Compound; Functional; Distance the dopant is driven in [nm]; Sheet resistance R_sq [Ω/sq]; Slope of the dopant profile at the junction [nm/decade]; Active dopant concentration at the surface [10¹⁹ cm⁻³]
junction in Si obtained by diffusing As from a 20 nm surface layer at 1×10²¹ cm⁻³ into a substrate with 1×10¹⁸ cm⁻³ B for 0.01 s at 1250 °C with 10 times as many interstitials; our DFT code (PBEsol); 8.02; 221; 0.918; 30.6
Si:P (32 nm, 4×10²⁰ cm⁻³) on Si:In (4×10¹⁸ cm⁻³) annealed for 0.001 s at 1200 °C; VASP (LDA); 2.76; 159; 0.619; 33.3